Computed values

According to hybrid DFT (HSE06), a Si dangling bond (backed by three O) with added NH2 near the interface of SiO2 on Si0.5Ge0.5(001) strained to Si (at a depth of 3.2 Å in amorphous SiO2 from interface 2) (remark: one site in one model; shallow levels aren't counted; a lower structure may be missing; its depth differs with its charge) has a charge state with the lowest formation energy at every Fermi level in the Si0.5Ge0.5 gap of 0.00 e.